Computed values

At the level of a mean-field microkinetic model on r²SCAN+rVV10//rev-vdW-DF2 (worse than guessing on published processes), thermal (plasma-free) ALD of W on W(110), W(C6H6)2 + CH3CH2OH chemistry (doses: 10 Pa for 2 s then 100 Pa for 10 s, with 5 s purges) (remark: this model missed its lab check; the model has no sink for the precursor's carbon, so any that stays limits growth; no growth of W, with solid WC favoured; that may be false, as this functional puts deposition too far uphill; the lack of growth may be false, as a ligand can't leave in the model) shows a net W growth per cycle at 100 °C of 0.00 atoms/nm².